Simulation summary

compound  system  method  remark  infrared intensity gained (per cell, as that of one line of the same height) [km/mol]
α-cristobalite SiO2(101) with 4.9 single silanols per nm²  gain peak (mostly the antisymmetric C-H stretch of CH2 bonded to C and O) in the infrared difference spectrum (after less before, reacting groups only, field normal to the surface, 20 cm-1 line width) of the step O-H* + Hf(OEt)4 → O-Hf(OEt)3* + EtOH, 1.6 nm² cell  r2SCAN+rVV10  not checked against measurements; the product may have lower forms  18